Computed values

an O vacancy near the interface of amorphous SiO2 on monolayer MoS2, 3.5 Å into the amorphous SiO2 from interface 2, at a site bonded to 2 Si | r2SCAN+rVV10 (remark: one site in one model; one charge is only metastable; includes a wider rearrangement of the stack; not converged with the cell's size; the same calculation in HSE06 missed its lab check) | transition level above valence band of monolayer MoS2 (+1/0): -0.28 eV
S_O near the amorphous HfO₂/MoS₂ monolayer heterointerface, d = 0.9 Å from interface 2 into a-HfO₂, local coordination 3 × Hf | r2SCAN+rVV10 (remark: one site in one model; a metastable level in HSE06; includes a wider rearrangement of the stack; not converged with the cell's size; the same calculation in HSE06 missed its lab check) | transition level above valence band of monolayer MoS2 (+4/+3): 1.11 eV